Task: estimate the rev-vdW-DF2//r²SCAN+rVV10 result for the reaction [C8H17S]* + Hf(NMe2)4 → NMe2* + [C8H17S]Hf(NMe2)3 (Hf(NMe2)4 = tetrakis(dimethylamido)hafnium) at a full inhibitor layer of 1-octanethiol (bound by OctSH + OH* → C8H17S* + H2O; 4.2 per nm²) on amorphous HfO2 with 6.7 OH per 100 Å² of surface (1.19 nm² supercell) (remark: not checked against measurements; a higher saddle may lie on the way; from a constrained structure, not a true saddle; one patch of a glass that a learned potential made).
Answer: transition-state energy relative to the separated reactants 2.45 eV and ETS − EIS, with the adsorbed state as initial state (IS) 3.03 eV